DFT results

r2SCAN with HSE06 band edges gives the AlGaN₂(0001)/Fe₃Si interface (remark: this method failed its lab check) an electron barrier of 1.64 eV and a hole barrier of 2.54 eV.